Simulation summary

When Sc2FeB6 (Pbam) is calculated with r2SCAN, the ⟨ε_2^inter⟩ (800–2500 nm) is 20.